BN(C(CH₃)(NCH₃))(CH₃) surface species on nickel (111)
functional: rev-vdW-DF2
closest B(ads)–Ni(surf) contact: 1.92 Å
closest N(ads)–Ni(surf) contact: 1.96 Å
B–N bond length in the adsorbate: 1.45 Å
maximum N-C bond length within the adsorbate: 1.47 Å
adsorbate C–C bond length: 1.50 Å

amorphous HfO2 with 6.7 OH per nm², (cyclopentadienyl)tris(dimethylamido)hafnium adsorbed on a full inhibitor layer of (dimethylamino)trimethylsilane (bound by SiMe3(NMe2) + H* → SiC3H9* + C2H7N; 2.5 per nm²), less one molecule per cell,, 1.19 nm² cell, gas at 10 Pa
functional: transition-state theory on rev-vdW-DF2//r2SCAN+rVV10
remark: not checked against measurements; one patch of a glass that a learned potential made; with estimated vibrations
log10 θ_eq of the intact molecule at 250 °C, neglecting reactions: -6.9

SiC (polytype 3C, space group F-43m, dopant Ga, C-site dopant occupancy 3.12%, concentration 1.5×10²¹ cm⁻³), periodic array of neutral dopants, at the undoped r2SCAN lattice, no spin-orbit coupling
functional: r²SCAN
remark: not checked against measurements
ΔE_C on doping (host-core aligned): 0.042 eV
Bloch character retained by the conduction band edge: 96 %
gallium character of the conduction band edge: 3.1 %
conduction-band-edge spin splitting ΔE_c (minority − majority): 0.016 eV

gas-phase ion-pair formation e⁻ + Ge(OH)(hfac) → Ge(OH)⁺ + hfac⁻ + e⁻, hfac: hexafluoroacetylacetonato
functional: r2SCAN-D4//ωB97X-D3(BJ)
remark: not checked against measurements
minimum energy thermochemically required for the reaction at 0 K: 7.17 eV

amorphous In-Ga-Zn oxide (In:Ga:Zn = 10:1:1), O atom (neighbours In at 2.13 Å (which has 5 O), In at 2.16 Å (5 O), In at 2.28 Å (6 O), In at 2.42 Å (5 O); 2.72 Å from the defect) at an O vacancy (charge 0; the missing O was bonded to 4 In; nearest metals In at 1.9 Å, In at 2.1 Å, In at 2.3 Å, In at 2.3 Å and In at 3.4 Å), 1 eV broadening, energy scale calibrated to ZnO's measured peak
functional: r2SCAN with a full core hole
remark: not checked against measurements; a learned potential made the glass
O K-edge absorption intensity at the top of peak 1 of 3 (as a cross section): 0.86 Mb
O K-edge absorption cross section at the 2nd of 3 peaks: 0.83 Mb
O K-edge XANES intensity at the top of peak 3 of 3 (as a cross section): 0.34 Mb

methylated amorphous SiO₂ with 2.8 × 10¹⁴ Si-CH₃/cm² and 1.4 × 10¹⁴ OH/cm² (SiOCH model), SiH2I2 adsorbed on a full inhibitor layer of (dimethylamino)trimethylsilane (bound by SiMe3(NMe2) + H* → SiC3H9* + C2H7N; 0.7 per nm²), 1.45 nm² cell
functional: optB88-vdW//r2SCAN+rVV10
remark: not checked against measurements; one patch of a glass that a learned potential made; the slab may have a lower form
energy of molecular adsorption, with negative values meaning bound: -0.72 eV

8-cation-layer α-Ga₂O₃(011̄2) slab (corundum, R3̄c) in vacuum, indexed on a 5.0 × 5.0 × 13.4 Å cell, with 1 H2O taken up on each face per 27 Å² cell
functional: one-shot HSE06 on r2SCAN+rVV10 orbitals and geometries
remark: not checked against measurements; sensitive to the arrangement of H
ΔIP vs. bare film (bulk VBM reference, mean of both surfaces): -0.23 eV

In₂O₃ bulk in Ia-3, etch reaction 1/2 In2O3(s) + 3 HCl(g) + 2 N2H4(g) → InCl3(N2H4)2(g) + 1.5 H2O(g)
functional: RPBE//r2SCAN+rVV10
remark: only r2SCAN+rVV10 has a lab check's verdict
overall reaction energy per atom removed: -2.78 eV

the aqueous equilibrium [Ta(H3SiO4)(OH)4(H2O)] + H4SiO4 ⇌ [Ta(H3SiO4)2(OH)3(H2O)] + H2O, ligand, in any protonation state: silicate
functional: ωB97M-V/C-PCM//B3LYP-D4 with no outer waters
remark: not checked against measurements, and ωB97M-V/SMD's mean absolute error on binding constants is 8.1 log units
logarithmic equilibrium constant log K at 25 °C: 2.1

amorphous InGaZnO₄ quenched at 270 K/ps, O atom (bonded to 3 In and 1 Ga; to 2 In and 1 Ga without the defect; 2.76 Å from the defect) at an O vacancy holding two H (charge 0; as two H on metals; the missing O was bonded to 2 In, 1 Ga and 1 Zn; nearest metals Ga at 1.8 Å, In at 2.2 Å, In at 2.3 Å, Zn at 2.3 Å and In at 3.6 Å)
functional: HSE06 on r2SCAN geometries
remark: such values missed their lab check; a learned potential made the glass
¹⁷O quadrupole coupling C_Q (eQV_zz/h): 2.85 MHz

gas-phase reaction Sc(acac)3 → Sc(acac)2 + acac, acac: acetylacetonate
functional: RPBE//PBE0-D3(BJ)
remark: not checked against measurements
molar enthalpy of reaction at 298 K: 347.9 kJ/mol

CoI adsorbed on the Co(0001) surface
functional: optB88-vdW//rev-vdW-DF2
remark: the same calculation in rev-vdW-DF2 missed its lab check
E_f [reference phases: Co(s), HI(g), H₂(g)]: -1.03 eV

clean TiN (100) facet, reaction SiMe3(OMe) → C4H11OSi* + H* (by C-H scission, with the H going to the surface's N; SiMe3(OMe) = methoxytrimethylsilane), 1.16 nm² cell, gas at 10 Pa
functional: transition-state theory on r2SCAN+rVV10
remark: this method missed its lab check on sticking probabilities; the product can fall back, so it assumes a further step that takes 1 s; with estimated vibrations
log10(r_net / s⁻¹) per site at 150 °C, competing reactions neglected: -11.9
log10(r_net / s⁻¹) per site at 250 °C, competing reactions neglected: -12.5
log10(r_net / s⁻¹) per site at 350 °C, competing reactions neglected: -12.8
log10(r_net / s⁻¹) per site at 450 °C, competing reactions neglected: -13.0

RuAl in Pm-3m, (110) surface, unreconstructed
functional: LDA on rescaled PBEsol geometries
remark: not checked against measurements
E_surf: 2.63 J m⁻²

otherwise H-covered Si(001)-2×1, reaction SiH2CH3* → SiH* + CH4(g) (elimination from an adsorbed fragment; the group's CH3 leaves with one of its own H atoms) at the two atoms of one dimer (Si-SiH2CH3 and Si-H), 2.36 nm² cell
functional: r2SCAN+rVV10
remark: not checked against measurements
reaction energy to the separated products: 1.81 eV
energy of reaction to the adsorbed products (desorption not included): 1.70 eV
desorption energy E_des (gaseous product): 0.12 eV

single gas-phase pair of neutral Fe and Kr atoms, lowest electronic state found, head-on collision, by centre-of-mass energy
functional: scalar-relativistic LDA
remark: not checked against measurements
minimum interatomic separation R_min in a collision at 1 eV: 2.030 Å
minimum interatomic separation R_min in a collision at 3 eV: 1.789 Å
minimum interatomic separation R_min in a collision at 10 eV: 1.531 Å
minimum interatomic separation R_min in a collision at 30 eV: 1.287 Å
minimum interatomic separation R_min in a collision at 100 eV: 1.019 Å
minimum interatomic separation R_min in a collision at 300 eV: 0.798 Å